DFT results

formula  symmetry  method  imaginary part of the interband dielectric function at 3 eV  imaginary part of the interband dielectric function at 5 eV
PdPt₃  I4/mmm  r2SCAN  11  4.4